Calculated properties

| Compound | System | Method | Remark | Lowest segregation energy E_seg,min with respect to the most stable solute site in bulk Cu (negative if bound) [eV] |
|---|---|---|---|---|
| N at the Σ19 (331) symmetric tilt grain boundary about [1-10] in fcc Cu | areal solute density 0.9 atoms/nm² | DFT-PBEsol | the same calculation in r2SCAN missed its lab check | -0.74 |